Computed values

Within DFT-PBEsol, ordered AgIn₀.₅Ga₀.₅O₂ (P2/m) is found to have a K0 of 138 GPa.